First-principles data

We ran r2SCAN meta-GGA on orthorhombic Ti4AgAu5 (Cmmm, #65) (remark: doubtful: the cells may be in different spin or electronic states, so their differences needn't come from the stated change) and found that its density of states within about 0.4 eV of the Fermi level is 0.936 states/eV per atom.
We ran HSE12s on hexagonal Ca2YGa6 (P6/mmm, #191) and found that its computed band gap is 0.00 eV.
When a neutral C monovacancy in a sheet of Ta3CSe3 (28-atom simulation cell) is calculated with HSE06 hybrid DFT, the computed gap between filled and empty levels is 0.134 eV.
When the (100) surface of FePd2Ni5 (I4/mmm) (5.5 Å film) is calculated with MACE-MPA-0 (machine-learned potential), the surface energy is 1.99 J/m2.
When the (001) surface of UPb2TeO8 (P21/c) (11.9 Å film) is calculated with r2SCAN meta-GGA, the surface energy is 0.64 J/m2.
We ran r2SCAN meta-GGA on a sheet of ScBi2SbSe6 (Cm) (2 layers) and found that its hole mass (harmonic mean over directions) is 0.816 m_e.
When a neutral Al antisite on the Ca site in tetragonal Ca2MgAg3Al4 (P-4m2, #115) (30-atom simulation cell) is calculated with GGA-PBEsol, the mean outward shift of the defect site's first shell of neighbours is -0.102 Å and the largest shift of a host atom is 1.721 Å.
We ran TM on the (010) surface plane of monoclinic WAlO4 (P2_1/c, #14) (slab thickness = 6.8 Å) and found that its work function is 4.49 eV.
When a neutral Ni monovacancy (11-fold site) in hexagonal Fe2Ni7 (P-62m, #189) (27-atom simulation cell) is calculated with GGA-PBEsol, the mean outward shift of the defect site's first shell of neighbours is -0.032 Å and the largest shift of a host atom is 0.061 Å.
When Hg incorporated on the Au sublattice in rhombohedral Pd3AuBi6Sb2 (R-3, #148) (1/4 substitution) is calculated with AM05, the density of states within about 0.4 eV of the Fermi level is 0.462 states/eV per atom.
When Ir incorporated on the vanadium sublattice in wakefieldite (YVO4) (1/6 substitution) is calculated with r2SCAN meta-GGA, the computed gap between filled and empty levels is 0.824 eV.
When O substituting for S (site 2 of 7) in Ag4HgGe2S7 (Cc) (1 in 14) is calculated with GGA-PBEsol, the lattice constant a is 17.29 Å, the lattice constant b is 6.704 Å, the lattice constant c is 10.31 Å, the mean distance from the doped site to its 4 nearest neighbours is 2.187 Å and the change in volume per atom is -2.799 %.
When the (100) surface plane of tetragonal TaRh2Zn (I4/mmm, #139) (slab thickness = 10.2 Å) is calculated with r2SCAN meta-GGA, the work function is 4.66 eV.
We ran N12-SX on a sheet of CoTeBr (C2/m) (3 layers) and found that its electron affinity is 3.87 eV.
We ran GGA-PBEsol on a (110) film of ScCuSe2 (about 11 Å thick (on the ordered crystal's own axes), with S for the outermost Se) and found that its computed smallest direct gap is 1.195 eV.
When monoclinic Ge2Bi2Se5 (Cm, #8) is calculated with r2SCAN+rVV10 (remark: doubtful: it includes the strain energy of another functional's geometry), the formation energy is -0.28 eV/atom.
When the (010) surface plane of monoclinic Ga3Al2PAs4 (Cm, #8) (slab thickness = 8.0 Å) is calculated with r2SCAN meta-GGA, the electron affinity is 4.03 eV.
We ran r2SCAN meta-GGA on the (110) surface plane of tetragonal PdNi4Cu4 (I4/mmm, #139) (slab thickness = 10.7 Å) and found that its mean distance to the nearest neighbour is 2.438 Å, its distance between the film's outermost nuclei is 9.102 Å and its shortest distance between two atoms is 2.374 Å.
We ran GGA-PBEsol on a neutral Mo antisite on the Pt site (site 5 of 5) in tetragonal MoCoPt14 (P4/mmm, #123) (32-atom supercell, referenced to the pure elements) and found that its formation energy is -0.98 eV.
We ran HISS on the (110) surface plane of tetragonal Rh4Co5 (I4/mmm, #139) (slab thickness = 10.8 Å) (remark: doubtful) and found that its work function is 4.36 eV.
We ran MACE-MPA-0 (machine-learned potential) on the (100) surface plane of tetragonal RuPt4Pd3 (I4/mmm, #139) (slab thickness = 5.8 Å) and found that its surface energy is 1.89 J/m2.
When Ba6PN2 (C2/m) is calculated with TM (remark: doubtful: it includes the strain energy of another functional's geometry), the formation energy is -0.59 eV/atom.
We ran r2SCAN+D3(BJ) on a neutral Se-on-Sb antisite in beta-KP2SbSe6 (P21) (40-atom cell, from the pure elements) (remark: doubtful: it includes the strain energy of another functional's geometry) and found that its formation energy is 1.86 eV.
When a neutral Mo monovacancy in hexagonal MoP (P6_3/mmc, #194) (biaxially strained by +1% in the (0001) plane, cell of 36 atoms) is calculated with GGA-PBEsol, the density of states within about 0.4 eV of the Fermi level is 0.424 states/eV per atom.
We ran r2SCAN meta-GGA on a neutral Mg antisite on the In site in tetragonal Mg9In2Al (P4/mmm, #123) (48-atom supercell, referenced to the pure elements) and found that its formation energy is 0.55 eV.
When the (110) surface plane of orthorhombic HfGe2 (Cmcm, #63) (slab thickness = 11.0 Å) is calculated with GGA-PBEsol, the surface energy is 1.74 J/m2.
When the (101) surface plane of tetragonal Sc3Cu2Al (P4/mmm, #123) (slab thickness = 12.3 Å) is calculated with PET-OMat-S (machine-learned potential), the surface energy is 1.43 J/m2.
When the (010) surface plane of monoclinic Mg2CdZnO4 (Cm, #8) (slab thickness = 8.3 Å) is calculated with optPBE-vdW, the ionization potential is 5.80 eV.
We ran r2SCAN+SOC on Zr3Ti3GaSb2 (P-62m) (remark: doubtful: it includes the strain energy of another functional's geometry) and found that its formation energy is -0.73 eV/atom.
When FrAgSnCl5F (P1) is calculated with r2SCAN+SOC, the energy of mixing from FrAgSnF6 and FrAgSnCl6 in the P312 structure is -18.64 meV/atom.
When a neutral In antisite on the Ga site in triclinic La3In3Ga (P-1, #2) (28-atom simulation cell) is calculated with r2SCAN meta-GGA, the density of states within about 0.4 eV of the Fermi level is 0.782 states/eV per atom.
When a neutral In monovacancy (site 3 of 6) in a sheet of In6Ga2TeSe7 (32-atom simulation cell) is calculated with MS1, the work function is 5.55 eV.